According to r²SCAN+rVV10//rev-vdW-DF2, the reaction Ru(tmm)(CO)* → Ru(CO)* + tmm* on Ru(10-11) (tmm: trimethylenemethane) (remark: the same calculation in rev-vdW-DF2 missed its lab check; no saddle was found on the path) has a proposed-path barrier height above the adsorbed initial state of 0.69 eV. According to optB88-vdW//rev-vdW-DF2, the reaction BH2I* → BH2* + I* on Mo(321) (remark: the same calculation in rev-vdW-DF2 missed its lab check; no saddle was found on the path) has a proposed-path barrier height above the adsorbed initial state of 0.00 eV and a barrier along the proposed path, relative to the gas-phase reactant of -3.18 eV. According to optB88-vdW//rev-vdW-DF2, the reaction Co(CH2CHCH2)* → Co* + CH2CHCH2* on Co(0001) (remark: the same calculation in rev-vdW-DF2 missed its lab check; no saddle, as the path falls straight to the products) has a proposed-path barrier height above the adsorbed initial state of 0.33 eV. At the optB88-vdW//rev-vdW-DF2 level, Ni(PF3)4 dissociation into Ni(PF3)3 and PF3 on the Ni-terminated (100) surface of δ-Ni2Si (lattice axes b < a < c) (remark: the same calculation in rev-vdW-DF2 missed its lab check; the barrier may be too low, as DFT didn't follow the whole path; no saddle, as the path falls straight to the products; a reactant or product has no intact minimum) shows a proposed-path barrier height above the adsorbed initial state of 0.05 eV and a barrier along the proposed path, relative to the gas-phase reactant of -0.75 eV.